compound  system  method  result
the first intermediate in the aqueous cleavage of the Si-N bond of Si(OH)F2-NHSiH3 (a cluster model of silicon nitride) by H3PO4 with H3O⁺  3 further explicit waters, etchant at 1 mol/L, its parts already together, associative path; at this point: adduct  ωB97M-V/SMD//B3LYP-D4  Wiberg bond order (WBO) of the silicon–nitrogen bond to the leaving group 0.75; charge of the central Si in Knizia's intrinsic atomic orbital scheme 1.93 e; IAO atomic charge on the departing N atom -1.18 e
third intermediate in the aqueous cleavage of the Si-N bond of SiCl(OH)2-NHSiH3 (a cluster model of nitride with leftover Cl) by HO2⁻ (keeping its O-O bond)  3 further explicit waters, etchant at 1 mol/L, associative path; at this point: adduct  ωB97M-V/SMD//B3LYP-D4  Wiberg bond order (WBO) of the silicon–nitrogen bond to the leaving group 0.43; charge of the central Si in Knizia's intrinsic atomic orbital scheme 1.72 e; IAO atomic charge on the departing N atom -0.93 e
intermediate in the aqueous cleavage of the Si-N bond of Si(OPO(OH)2)(OH)2-NHSiH3 (a cluster model of nitride in phosphoric acid) by H3PO4 with H3O⁺  3 further explicit waters, etchant at 1 mol/L, its parts already together, associative path; at this point: adduct  ωB97M-V/SMD//B3LYP-D4  Wiberg bond order (WBO) of the silicon–nitrogen bond to the leaving group 0.43; charge of the central Si in Knizia's intrinsic atomic orbital scheme 1.87 e; IAO atomic charge on the departing N atom -0.93 e
second transition state in the aqueous cleavage of the Si-N bond of Si(CH3)(NH2)2-NHSiH3 (a cluster model of SiCN) by HF with H3PO4  3 further explicit waters, etchant at 1 mol/L, its parts already together, associative path; at this point: H transfer  ωB97M-V/SMD//B3LYP-D4  Wiberg bond order (WBO) of the silicon–nitrogen bond to the leaving group 0.68; charge of the central Si in Knizia's intrinsic atomic orbital scheme 1.73 e; IAO atomic charge on the departing N atom -1.04 e
first reaction intermediate in the aqueous-phase scission of the Si–N linkage of SiF3–N(CH3)2 (modelling SiCN) by F⁻  3 further explicit waters, etchant at 1 mol/L, associative path; at this point: adduct  ωB97M-V/SMD//B3LYP-D4  Wiberg bond order (WBO) of the silicon–nitrogen bond to the leaving group 0.72; charge of the central Si in Knizia's intrinsic atomic orbital scheme 1.98 e; IAO atomic charge on the departing N atom -0.70 e
second intermediate (INT2) in Si-N bond cleavage by H2PO4⁻(aq) in silicon nitride represented by the cluster Si(NH2)(OH)2-NH2  3 further explicit waters, etchant at 1 mol/L, associative path; at this point: adduct  ωB97M-V/SMD//B3LYP-D4  Wiberg bond order (WBO) of the silicon–nitrogen bond to the leaving group 0.40; charge of the central Si in Knizia's intrinsic atomic orbital scheme 1.81 e; IAO atomic charge on the departing N atom -0.77 e
transition state 4 for NH3-mediated Si-N bond scission in Si(NHSiH3)3-NH2, a cluster model of SiN_x, in aqueous solution  3 further explicit waters, etchant at 1 mol/L, associative path; at this point: Si-N breaks  ωB97M-V/SMD//B3LYP-D4  Wiberg bond order (WBO) of the silicon–nitrogen bond to the leaving group 0.12; charge of the central Si in Knizia's intrinsic atomic orbital scheme 1.70 e; IAO atomic charge on the departing N atom -0.83 e
intermediate IM1 of aqueous-phase Si-N bond hydrolysis facilitated by NH3 in the Si3N4 model cluster Si(NHSiH3)2(NH2)-NHSiH3  3 further explicit waters, etchant at 1 mol/L, associative path; at this point: adduct  ωB97M-V/SMD//B3LYP-D4  Wiberg bond order (WBO) of the silicon–nitrogen bond to the leaving group 0.72; charge of the central Si in Knizia's intrinsic atomic orbital scheme 1.68 e; IAO atomic charge on the departing N atom -1.17 e; Wiberg bond index of the newly formed Si–O bond 0.45
fourth transition state in the aqueous cleavage of the Si-N bond of Si(NH2)(OH)2-NH2 (a cluster model of silicon nitride) by two HF  3 further explicit waters, etchant at 1 mol/L, its parts already together, associative path; at this point: Si-N breaks  ωB97M-V/SMD//B3LYP-D4  Wiberg bond order (WBO) of the silicon–nitrogen bond to the leaving group 0.09; charge of the central Si in Knizia's intrinsic atomic orbital scheme 1.94 e; IAO atomic charge on the departing N atom -0.85 e
the first transition state in the aqueous cleavage of the Si-N bond of SiF2-NH in the ring SiF2NH(SiH2NH)3 (a cluster model of silicon nitride) by OH⁻  3 further explicit waters, etchant at 1 mol/L, associative path; at this point: Si-O forms  ωB97M-V/SMD//B3LYP-D4  Wiberg bond order (WBO) of the silicon–nitrogen bond to the leaving group 0.79; charge of the central Si in Knizia's intrinsic atomic orbital scheme 1.92 e; IAO atomic charge on the departing N atom -1.20 e; Wiberg bond order of the Si–O bond being formed 0.10
the first transition state in the aqueous cleavage of the Si-N bond of Si(NH2)2(OH)-N(SiH3)2 (a cluster model of silicon nitride) by HF with H3PO4  3 further explicit waters, etchant at 1 mol/L, its parts already together, associative path; at this point: Si-O forms  ωB97M-V/SMD//B3LYP-D4  Wiberg bond order (WBO) of the silicon–nitrogen bond to the leaving group 0.75; charge of the central Si in Knizia's intrinsic atomic orbital scheme 1.77 e; IAO atomic charge on the departing N atom -1.34 e; Wiberg bond order of the Si–O bond being formed 0.18
2nd intermediate of F⁻ cleaving the Si–N bond of Si(NH2)3–NH2 (cluster model, silicon nitride) in aqueous solution  3 further explicit waters, etchant at 1 mol/L, associative path; at this point: adduct  ωB97M-V/SMD//B3LYP-D4  Wiberg bond order (WBO) of the silicon–nitrogen bond to the leaving group 0.77; IAO atomic charge on the departing N atom -1.06 e